Simulation summary

Nb₅Hf in C2/m, -1.5% uniaxial strain along [100]; SOGGA11; calculated band gap 0.00 eV